- hydroxylated monoclinic HfO2(-111), with 2.3 terminal OH and 2.3 bridging OH per nm², surface Hf atom (bonded to 6 O, and to Br of the adsorbate; 1.9 Å below the adsorbate-free surface's top heavy atom) beside intact adsorbed HBr, coverage 0.76 per nm²: r²SCAN on r²SCAN+rVV10 geometries (remark: at best metastable, as a reacted form is lower) Bader charge of Hf (ground state) 2.63 e, Bader charge of Hf (with the core hole, counting its charge) 2.75 e